Calculated properties

compound & space group & system & theory & result \\
\hline
FeCoO$_4$ & P2/m & two-dimensional structure, 2 layers & PBE+D3(BJ) & total magnetic moment per atom 0.50 Bohr magnetons per atom \\
NbW$_2$Mo$_2$ & Fmmm & - & MACE-MPA-0 (machine-learned potential) & shear modulus (VRH average) 117.5 GPa; Young's modulus E in the Hill approximation 313.0 GPa; ν$_{VRH}$ 0.332; longitudinal wave speed c$_L$ in a polycrystal 5.938 km s⁻¹; polycrystalline transverse sound velocity 2.978 km s⁻¹; θ$_D$ from elastic constants 391.8 K \\